Computed values

1. ZnSnSeTe (R3m, No. 160): PBEsol (remark: doubtful) lattice constant c 20.73 Å
2. PtTeSe, atomically thin sheet: HSE06 (remark: doubtful) ionization potential 5.22 eV